Crystal, Case, Method, Remark, Stable charge across the gap of amorphous InGaZnO4 [e]
"W_Ga close to the interface of the a-SiO2/a-InGaZnO4 heterostructure, model no. 2", "a-InGaZnO4 side of interface 1, d = 1.8 Å", DFT (r2SCAN), one site in one model; shallow levels aren't counted; includes a wider rearrangement of the stack, 3
C on O's site with added H near the interface of amorphous HfO2 on amorphous InGaZnO4, 6.1 Å into the amorphous InGaZnO4 from interface 1, HISS, one site in one model; shallow levels aren't counted; the passivant doesn't stay bonded at the defect; includes a wider rearrangement of the stack; its depth differs with its charge, 7
C_O point defect close to the interface of amorphous Al2O3 on amorphous InGaZnO4, "a-InGaZnO4 side of interface 1, d = 1.2 Å", DFT (r2SCAN), one site in one model; shallow levels aren't counted; includes a wider rearrangement of the stack; its depth differs with its charge, 6